Computed values

[PBEsol+DMFT] ScMnIr4 in F-43m, constrained to the ScMnNi4 lattice: largest lasting moment of a d shell in the paramagnet = 3.657 μB, largest instantaneous moment of a d shell = 3.791 μB
[r2SCAN] Nb8Fe in I4/mmm: bulk modulus = 185 GPa
[LDA] Li2PdAl in F-43m: bulk modulus = 78 GPa
[r2SCAN] Zr2VGe6 in C222: theoretical band gap = 0.00 eV
[PBEsol] Zn7S3Se4 in Imm2, under biaxial strain of -1% in the (001) plane: hole mass (harmonic mean over directions) = 0.299 m_e, energy relative to the unstrained cell = 1.245 meV/atom, mean in-plane stress, positive in tension = -0.876 GPa
[SevenNet-l3i5 (machine-learned potential)] BaPtN in P42/mmc: bulk modulus = 90 GPa
[HSE06] ordered In0.75Ga0.25P0.75As0.25 in P3m1: theoretical band gap = 0.85 eV
[TM] CaBi2O6 in P-31m: electron effective mass = 0.34 m_e